strontium platinum silicide SrPtSi (space group No. 198), neutral vacant Si site, 24-atom cell
functional: PBE
density of states within about 0.4 eV of the Fermi level: 0.420 states/eV per atom

Ag-Cu compound AgCu (space group No. 129), (110) facet, 4.0 Å film
functional: LDA
remark: doubtful: it includes the strain energy of another functional's geometry
surface energy: 1.5 J/m2

In<sub>5</sub>GaP<sub>2</sub>As<sub>4</sub> (space group No. 1), Al on the In site (site 1 of 5), 1 in 10
functional: HSEsol
calculated widest gap near the Fermi level: 0.404 eV
calculated gap between filled and empty levels: 0.404 eV

zirconium titanium silicide ZrTiSi<sub>4</sub> (space group No. 38), (010) facet, 5.4 Å film
functional: LDA
density of states within about 0.2 eV of the Fermi level: 0.805 states/eV per atom

MgCdI4 (space group C2/m)
functional: LDA
calculated smallest direct gap: 2.386 eV

tin silicide SnSi<sub>4</sub> (space group No. 8), neutral interstitial O atom, 30-atom cell
functional: PBEsol
calculated widest gap near the Fermi level: 0.462 eV
calculated gap between filled and empty levels: 0.462 eV

In3Al5P8 (space group Cm), neutral In-on-P antisite (site 6 of 8), 32-atom cell, from the pure elements
functional: PBEsol
remark: doubtful
formation energy: 3.3 eV

CdPbSeTe (11-20) surface (space group No. 156), 9.2 Å film
functional: HSEsol
calculated smallest direct gap: 2.205 eV

tantalum niobium nitride Ta<sub>2</sub>NbN<sub>3</sub> (space group No. 174)
functional: r2SCAN
remark: doubtful
density of states within about 0.4 eV of the Fermi level: 0.108 states/eV per atom

IrNiGe2 (space group P21/m), (010) surface, 3.6 Å film
functional: PBE
work function: 4.6 eV

barium bismuth arsenide Ba<sub>4</sub>BiAs (space group No. 63)
functional: LDA
remark: doubtful: it includes the strain energy of another functional's geometry
formation energy: -0.8 eV/atom

lanthanum hexaboride (LaB<sub>6</sub>) (space group No. 221), (110) facet, 11.7 Å film
functional: PBEsol
density of states within about 0.2 eV of the Fermi level: 0.210 states/eV per atom

orthorhombic iron tetraboride (010) surface, 10.5 Å film
functional: PBEsol
remark: doubtful
surface energy: 3.8 J/m2

In4TeSe2S (space group Pm)
functional: MACE-MPA-0+D3(BJ) (machine-learned potential)
formation energy: -0.5 eV/atom

monoclinic hafnium oxide (010) surface (space group No. 14), 7.8 Å film
functional: PBE
electron affinity: 1.3 eV
experiment: HfO2 (phase not stated): electron affinity 2.7 eV

ZrTiPt2Si4 (space group Pm)
functional: PBE
lattice constant a: 5.259 Å
lattice constant b: 4.056 Å
lattice constant c: 5.750 Å